Calculated properties

With r²SCAN ΔSCF on r²SCAN+rVV10 geometries, we obtain for a surface Hf atom (bonded to 5 O and N, and to F of the adsorbate; 1.1 Å below the adsorbate-free surface's top heavy atom) beside reacted XeF2 (split into Xe (with no bond to the surface) and 2 × F (on Hf)) on aminated monoclinic HfO2(001) (bridging NH2: 3.8 nm⁻², bridging OH: 3.8 nm⁻²) (coverage 0.95 per nm²) (remark: its lab check passed, but had no case like this; the surface is metastable, as it has a lower form; other products may be lower; less sure for a transition metal in a compound) a binding energy offset of the hafnium 4f7/2 photoemission peak from the substrate's own peak of -0.17 eV, an initial-state contribution to the Hf 4f7/2 core-level shift relative to the substrate peak of -0.42 eV and a final-state relaxation term in BE(Hf 4f7/2) − BE(substrate Hf 4f7/2) of 0.25 eV.